| Compound | Space group | System | Method | Remark | Result |
|---|---|---|---|---|---|
| gaseous Pt(vtms)(CO)2⁻ | - | doublet, anion of: dicarbonyl(vinyltrimethylsilane)platinum | ωB97X-D3(BJ) | - | net Hirshfeld charge on the Pt atom 0.11 e; Hirshfeld charge on the vinyltrimethylsilane ligand -0.50 e; net Hirshfeld charge of each carbonyl (CO) ligand -0.30 e; Hirshfeld atomic spin population of platinum 0.20; Hirshfeld spin population on the vinyltrimethylsilane ligand 0.14; net spin population on each carbon monoxide ligand by Hirshfeld partitioning 0.32 |
| amorphous oxide with a metal composition of In:Ga:Zn = 1:1:4 | - | Zn atom (bonded to 5 O; 3.63 Å from the defect) at an O vacancy holding one H (charge +1; as H on metal; the missing O was bonded to 1 Ga and 2 Zn; nearest metals Ga at 1.8 Å, Zn at 2.1 Å, Zn at 2.8 Å, Zn at 3.2 Å and Zn at 3.3 Å) | HSE06 on r2SCAN geometries | such values missed their lab check; a learned potential made the glass | ⁶⁷Zn quadrupolar coupling constant C_Q -21.5 MHz |
| single aluminum vacancy near the interface of fully strained Al0.5Ga0.5N on (0001)-oriented GaN | - | 6.0 Å into the Al0.5Ga0.5N from interface 2, the N face, (000-1), of GaN against Al0.5Ga0.5N, at a site bonded to 4 N | DFT-HSE06 | one site in one model; a metastable level; the defect moves or rebonds away from this site; not converged with the cell's size; this method missed its lab check; includes rebonding | Franck–Condon (vertical) charge transition level, +3 → +2, above the GaN valence band edge 1.98 eV; reorganisation energy released in charge state +2 after vertical charge transition from +3 1.08 eV; Franck–Condon (vertical) charge transition level, +2 → +3, above the GaN valence band edge -0.27 eV; reorganisation energy released in charge state +3 after vertical charge transition from +2 1.16 eV; ΔQ (+3/+2) 4.1 amu^½ Å |
| a free-standing (010) film of 6 cation layers cut from polar orthorhombic (Pca21) ZrO2 | - | polar axis c, with 2 HF taken up on each face per 27 Å² cell | one-shot HSE06 on r2SCAN+rVV10 orbitals and geometries | not checked against measurements | γ_surf (mean of both faces, relative to the crystal and free HF at 0 K) -0.82 J m-2; relative energy ΔE taking the bulk m-phase (P21/c) and isolated HF at 0 K as zero -167.7 meV per cation |
| CH3CH2OH adsorbed on Ir(111) precovered with 3.1 acac per nm² | - | 1.61 nm² cell, acac: acetylacetonate | r2SCAN+rVV10//rev-vdW-DF2 | the same calculation in rev-vdW-DF2 missed its lab check on clean surfaces; the layer has a lower arrangement that the search missed; the search may have missed a lower arrangement of the layer | adsorption energy, with more negative values meaning stronger binding -0.73 eV |
| Cu (copper) | Fm-3m, no. 225 | randomly distributed substitutional Ge on Cu sites, 12.0 per 100 lattice sites, atoms at rest, averaged over directions | r2SCAN + Kubo-Greenwood on PBEsol geometries | - | ρ0 28.5 μΩ-cm; specific residual resistivity of the defects ρ0/c 2.4 μΩ cm per % of sites |
| gas-phase reaction RhF6 + HCOOH → Rh(HCOO)F5 + HF | - | - | transition-state theory with Eckart tunneling on ωB97M-V//ωB97X-D3(BJ) | this method missed its lab check on rates; another path may be far faster | log10 rate constant (cm3 molecule-1 s-1, 100 °C, high-P limit) -22.9; log10 rate constant (cm3 molecule-1 s-1, 200 °C, high-P limit) -20.7; log10 rate constant (cm3 molecule-1 s-1, 300 °C, high-P limit) -19.3; log10 rate constant (cm3 molecule-1 s-1, 400 °C, high-P limit) -18.3 |
| Ta2AlC | P63/mmc, no. 194 | Ge interstitial defect | PBEsol on r2SCAN geometries | not checked against measurements | solution energy of Ge relative to bulk Ge 2.16 eV |
| gas-phase reaction Ru(OH)2F3 + H2O → Ru(OH)3F2 + HF | - | - | ωB97X-D3(BJ) | - | internuclear separation of the reacting Ru–F bond in the first reactant 1.92 Å; Mayer bond order (MBO) of the reactive Ru–F bond in the first reactant 0.73; Ru Hirshfeld charge (first reactant) 0.90 e; reacting H-O bond distance in reactant 2 0.96 Å; H-O Mayer BO (reacting bond, reactant 2) 1.00 |
| amorphous In-Ga-Zn oxide (In:Ga:Zn = 5:1:6) | - | In atom (bonded to 5 O; 3.97 Å from the defect) at interstitial H (charge +1; as a hydroxyl; nearest metals Zn at 2.4 Å, In at 2.5 Å, In at 2.6 Å, In at 2.7 Å and In at 3.0 Å) | DFT-r2SCAN | such values missed their lab check, which had only other elements; a learned potential made the glass; the structure isn't a minimum in HSE06; the sign means little, as η is near 1 | ¹¹⁵In nuclear quadrupole coupling constant (C_Q) 145 MHz; asymmetry parameter of the nuclear quadrupole interaction 0.92 |
| Ta2O5 with an amorphous structure | - | reaction Ta-O + H2S → Ta-SH + H-O of one molecule with one Ta-O bond, at one 1.94 Å bond picked for a low product, with the attacked Ta bonded to 6 O, and the leaving O to 2 Ta at an angle of 133° to the bond, before the molecule comes | r2SCAN+rVV10 | a learned potential made the glass | q_Bader(attacked Ta) 3.00 e; Bader charge of the leaving oxygen -1.15 e |
| MgZnO2, Pmc2₁ phase, with 6.25% of Zn replaced by Ga (1.3 × 10^21 cm^-3) | - | ordered alloy, periodic array of neutral dopants, at the undoped r2SCAN lattice, no spin-orbit coupling | HSE06 on r2SCAN geometries | not checked against measurements | free-electron density normalized to the dopant density (n/N_dop) 1; calculated EC − EV of the undoped host 3.844 eV |